At the r²SCAN level, rhombohedral AlCoFe6 (R3m) shows a G of 84 GPa and an E-modulus of 216 GPa.
At the r²SCAN level, cubic InNi3 (Pm-3m) shows a G of 77 GPa and an E-modulus of 201 GPa.